Computed values

formula  space group  system  functional  remark  ⁹¹Zr anisotropic hyperfine coupling constant b (A∥ = a + 2b) [MHz]
monoclinic ZrO2  P21/c  Ni on Zr's site, charge +1, spin 1/2, about C1 symmetry, nucleus: Zr with 7 O at 2.04 to 2.26 Å, 4.23 Å from the atom with the most spin  DD-PBE0 on HSE06 geometries  hardly checked against measurements for such a metal; a lower, rearranged state exists; the isotropic part lacks core polarization  -0.27
HfZrO4  Pc  Al on Hf's site next to Ti on Hf's site, polar orthorhombic phase, Hf and Zr in alternate (001) planes, charge -2, spin 1/2, about C1 symmetry, nucleus: Zr with 7 O at 2.05 to 2.24 Å, 3.39 Å from the atom with the most spin  r²SCAN on HSE06 geometries  hardly checked against measurements for such a metal; the isotropic part lacks core polarization; in a test radical the isotropic part was over 25% off the all-electron value  0.34